## Fe10CoNi (P-1)
HSE results
V/N: 12.1 Å3/atom

## CuIr₃Zr₂Si₄ (P-4m2, tetragonal)
r²SCAN results
single-crystal elastic constant C33: 249.6 GPa
single-crystal elastic constant C44: 71.58 GPa
isotropic Poisson ratio (VRH): 0.396
longitudinal sound speed in the polycrystalline material: 5.111 km/s
transverse acoustic velocity v_T in polycrystalline form: 2.125 km/s
θ_D from the mean sound velocity: 287.0 K

## ZrSc₂Cd (P4/mmm, tetragonal)
N12 results
density of states N(E) averaged over approximately E_F ± 0.2 eV: 1.116 states/eV per atom

## ScBiS2 (C2/c)
r²SCAN results
density of states N(E) averaged over approximately E_F ± 0.2 eV: 0.120 states/eV per atom